{"formula": "decomposition of the SiO adsorbate to O and Si adatoms on molybdenum (110)", "xc": "rev-vdW-DF2", "remark": "this method missed its lab check", "E_TS − E_IS, with the adsorbed reactant as initial state [eV]": 0.08, "E_a,app (from the gas-phase reactant) [eV]": -3.26}
{"formula": "N-N bond scission in adsorbed N2 to give 2 N* on Ru(0001) precovered by 11.8 O nm⁻²", "case": "1.02 nm² surface supercell", "xc": "rev-vdW-DF2", "remark": "this method missed its lab check on clean surfaces' barriers", "E_TS − E_IS, with the adsorbed reactant as initial state [eV]": 3.09, "activation energy of the reverse reaction from the separately adsorbed products [eV]": 2.33, "E_a,app (from the gas-phase reactant) [eV]": 2.81, "transition-state destabilization relative to the clean surface, both energies referenced to the gas (positive = less stable) [eV]": 2.12}